Calculated properties

Calculations on the gas-phase reaction InEt → In + Et with PBE0-D3(BJ) (remark: not checked against measurements; spin-orbit coupling is treated only roughly) yield a BDE at 298 K of 181.7 kJ/mol and a ΔS_rxn at 298 K and 1 bar of 123 J/(mol K).
With r2SCAN+rVV10, we obtain for perovskite BaTiO3 ((110) film at +2% biaxial strain, space group Cm) (remark: not checked against measurements) an effective coordination number of Ti of 4.6, a maximum displacement of titanium atoms from their ideal sites of 0.24 angstrom and a maximum displacement of oxygen atoms from their ideal sites of 0.05 angstrom.